Calculated properties

propene adsorbed on α-cristobalite SiO2(101) with 4.9 single silanols per nm², undissociated, 0.61 molecules/nm²
functional: ωB97M-V//r2SCAN+rVV10
remark: the same calculation in r2SCAN+rVV10 missed its lab check
adsorption energy (negative if bound): -0.44 eV

TiBr4 adsorbed on Cl-terminated Si(100)-(2×1) with one Cl per dimer atom, undissociated, 0.85 molecules/nm²
functional: rev-vdW-DF2//r2SCAN+rVV10
remark: not checked against measurements
adsorption energy (negative if bound): -0.31 eV

iPrOH adsorbed on bare α-Al2O3(0001), coverage 0.73 per nm², intact
functional: r2SCAN+rVV10 in VASP
adsorption energy (negative if bound): -1.87 eV